Computed values

4H-silicon carbide in No. 186, nearest-neighbor V_C–Al_Si pair, C at the h site, Si at the k site, total moment 0 μB for q = +1 and 1 μB for q = 0, metastable geometry for q = +1 / r2SCAN meta-GGA (remark: such energies were too low in their lab check) / vertical emission energy for radiative electron capture at charge state +1 0.69 eV / vertical photoionisation energy for electron release from charge state 0 1.54 eV / vertical emission energy for radiative hole capture at charge state 0 1.07 eV / Franck-Condon photoionization energy for hole release from charge +1 1.92 eV
rutile titanium dioxide in No. 136, Os_Ti, μ_tot(q = +4) = 0 μB, μ_tot(q = +3) = 1 μB / HSE06 hybrid DFT (remark: an unsure charge correction; depends on the cell's size; such energies were too low in their lab check) / vertical emission energy for radiative electron capture at charge state +4 1.89 eV
alpha-quartz silica, nearest-neighbor Zr_Si–S_O pair, M_tot = 1 μ_B at q = +3, M_tot = 0 μ_B at q = +2, metastable state at q = +3 / HSE06 hybrid DFT (remark: it has rearranged away from the named sites; an unsure charge correction; such energies were too low in their lab check) / vertical emission energy for radiative electron capture at charge state +3 6.31 eV / Franck-Condon photoionization energy for hole release from charge +3 1.51 eV
baddeleyite-type hafnium oxide, nearest-neighbor Li_i–Sn_Hf pair, μ_tot(q = +1) = 0 μB, μ_tot(q = 0) = 1 μB / r2SCAN meta-GGA (remark: one charge is never the lowest (negative U); the host also self-traps holes; such energies were too low in their lab check) / vertical emission energy for radiative hole capture at charge state 0 2.51 eV
monoclinic ZrO2 in P21/c, As on O's site, on the O site with 4 Zr neighbours at a mean 2.21 Å, net spin 1 μB at charge +4 and 0 μB at charge +3 / HSE06 hybrid DFT (remark: it has rearranged away from the named sites; one charge is never the lowest (negative U); such energies were too low in their lab check) / vertical emission energy for radiative electron capture at charge state +4 2.75 eV / vertical photoionisation energy for electron release from charge state +3 4.48 eV
monoclinic gallium oxide, Mo_Ga, Ga site with 4 O ligands, mean bond length 1.84 Å, net spin moment 0 μB when the charge is +3 and 1 μB when it is +2, metastable geometry at charge +2 / r2SCAN meta-GGA (remark: such energies were too low in their lab check) / vertical emission energy for radiative electron capture at charge state +3 0.81 eV
wurtzite gallium nitride, nearest-neighbor Zn_Ga–In_Ga pair, μ_tot(q = 0) = 1 μB, μ_tot(q = -1) = 0 μB / HISS (remark: such values missed their lab check) / vertical emission energy for radiative electron capture at charge state 0 2.46 eV / vertical photoionisation energy for electron release from charge state -1 3.92 eV / vertical emission energy for radiative hole capture at charge state -1 0.14 eV / Franck-Condon photoionization energy for hole release from charge 0 1.60 eV
alpha-alumina, Ta_i, M_tot = 0 μ_B at q = +3, M_tot = 1 μ_B at q = +2, metastable state at q = +2 / HISS (remark: one charge is never the lowest (negative U); it has rearranged away from the named sites; such values missed their lab check) / vertical emission energy for radiative electron capture at charge state +3 2.23 eV / vertical photoionisation energy for electron release from charge state +2 4.59 eV / vertical emission energy for radiative hole capture at charge state +2 4.85 eV / Franck-Condon photoionization energy for hole release from charge +3 7.22 eV
wurtzite BeO in P63mc, Li on Be's site, net spin 1 μB at charge 0 and 0 μB at charge -1 / DD-r2SCAN (remark: such values missed their lab check) / vertical emission energy for radiative electron capture at charge state 0 7.92 eV / vertical photoionisation energy for electron release from charge state -1 11.14 eV / vertical emission energy for radiative hole capture at charge state -1 0.58 eV / Franck-Condon photoionization energy for hole release from charge 0 3.79 eV
β-silicon nitride, nearest-neighbor V_N–Hf_Si pair, N site with 3 Si ligands, mean bond length 1.73 Å, net spin moment 0 μB when the charge is +3 and 1 μB when it is +2, metastable geometry at charge +2 / DD-r2SCAN (remark: one charge is never the lowest (negative U); such values missed their lab check) / vertical emission energy for radiative electron capture at charge state +3 4.37 eV / Franck-Condon photoionization energy for hole release from charge +3 2.58 eV
HfZrO4 in Pc, C on O's site next to interstitial H, on the O site with 2 Hf + 2 Zr neighbours at a mean 2.19 Å, net spin 1 μB at charge -2 and 0 μB at charge -3, in a metastable form at charge -2 / HISS (remark: one charge is never the lowest (negative U); such values missed their lab check) / vertical emission energy for radiative electron capture at charge state -2 1.78 eV / vertical photoionisation energy for electron release from charge state -3 3.87 eV
cubic yttrium oxide, Si_Y, Y site with 6 O ligands, mean bond length 2.28 Å, net spin moment 1 μB when the charge is 0 and 0 μB when it is -1, metastable geometry at charge 0 / HISS (remark: it has rearranged away from the named sites; one charge is never the lowest (negative U); the host also self-traps holes; such values missed their lab check) / vertical emission energy for radiative hole capture at charge state -1 2.89 eV / Franck-Condon photoionization energy for hole release from charge 0 6.02 eV
hexagonal lanthanum oxide, C_O, μ_tot(q = -1) = 1 μB, μ_tot(q = -2) = 0 μB / DD-r2SCAN (remark: such values missed their lab check) / vertical emission energy for radiative electron capture at charge state -1 1.06 eV / vertical photoionisation energy for electron release from charge state -2 2.54 eV
magnesium oxide in No. 225, Cu_Mg, μ_tot(q = 0) = 1 μB, μ_tot(q = -1) = 0 μB / r2SCAN meta-GGA (remark: such energies were too low in their lab check) / vertical emission energy for radiative electron capture at charge state 0 1.28 eV / vertical photoionisation energy for electron release from charge state -1 3.87 eV / vertical emission energy for radiative hole capture at charge state -1 1.82 eV / Franck-Condon photoionization energy for hole release from charge 0 4.41 eV
2H-tungsten diselenide, V_Se, μ_tot(q = 0) = 0 μB, μ_tot(q = -1) = 1 μB / DD-r2SCAN (remark: such values missed their lab check) / vertical emission energy for radiative electron capture at charge state 0 0.20 eV / vertical photoionisation energy for electron release from charge state -1 0.43 eV / vertical emission energy for radiative hole capture at charge state -1 1.02 eV / Franck-Condon photoionization energy for hole release from charge 0 1.24 eV
rutile GeO2 in P42/mnm, Ag on Ge's site, net spin 0 μB at charge +1 and 1 μB at charge 0, in a metastable form at charge +1 / DD-r2SCAN (remark: such values missed their lab check) / vertical emission energy for radiative electron capture at charge state +1 2.82 eV / vertical photoionisation energy for electron release from charge state 0 4.70 eV / vertical emission energy for radiative hole capture at charge state 0 0.30 eV / Franck-Condon photoionization energy for hole release from charge +1 2.18 eV
silicon-I, nearest-neighbor Pt_Si–C_Si pair, μ_tot(q = 0) = 0 μB, μ_tot(q = -1) = 1 μB / DD-r2SCAN (remark: such values missed their lab check) / vertical emission energy for radiative electron capture at charge state 0 0.13 eV / vertical photoionisation energy for electron release from charge state -1 0.34 eV / vertical emission energy for radiative hole capture at charge state -1 0.81 eV / Franck-Condon photoionization energy for hole release from charge 0 1.02 eV
bixbyite indium oxide in No. 206, nearest-neighbor V_O–Mg_In pair, In site with 6 O ligands, mean bond length 2.19 Å, net spin moment 1 μB when the charge is +2 and 0 μB when it is +1, metastable geometry at charge +1 / DD-r2SCAN (remark: such values missed their lab check) / vertical emission energy for radiative electron capture at charge state +2 1.35 eV
zinc blende gallium phosphide in No. 216, Pd_Ga, μ_tot(q = -2) = 1 μB, μ_tot(q = -3) = 0 μB / HSE06 hybrid DFT (remark: such energies were too low in their lab check) / vertical emission energy for radiative electron capture at charge state -2 0.08 eV / vertical photoionisation energy for electron release from charge state -3 0.43 eV / vertical emission energy for radiative hole capture at charge state -3 1.83 eV / Franck-Condon photoionization energy for hole release from charge -2 2.17 eV
tetragonal strontium titanate in No. 140, Ag_Ti, μ_tot(q = -1) = 2 μB, μ_tot(q = -2) = 1 μB / HSE06 hybrid DFT (remark: depends on the cell's size; may include a distortion of the host itself; such energies were too low in their lab check) / vertical emission energy for radiative electron capture at charge state -1 0.79 eV / vertical photoionisation energy for electron release from charge state -2 2.83 eV / vertical emission energy for radiative hole capture at charge state -2 0.52 eV / Franck-Condon photoionization energy for hole release from charge -1 2.56 eV
c-boron nitride, Ni_B, μ_tot(q = 0) = 3 μB, μ_tot(q = -1) = 2 μB / DD-r2SCAN (remark: such values missed their lab check) / vertical emission energy for radiative electron capture at charge state 0 3.17 eV / vertical photoionisation energy for electron release from charge state -1 4.16 eV / vertical emission energy for radiative hole capture at charge state -1 2.52 eV / Franck-Condon photoionization energy for hole release from charge 0 3.51 eV